{"formula": "Si(100)-(2×1) with the dangling bond of every dimer atom saturated by one H", "case": "Cl atom (bonded to In; one of 3 alike) of intact adsorbed InCl3, coverage 0.85 per nm²", "xc": "r2SCAN+rVV10", "remark": "at best metastable, as a reacted form is lower", "bond length d(Cl-In) [angstrom]": 2.33, "z − z(top heavy atom of the adsorbate-free surface) [angstrom]": 2.3}